Calculations on Ga2PdY3Mg3 [P31m, no. 157] with HSE yield a DOS near EF (about ±0.4 eV) of 0.572 states/eV per atom.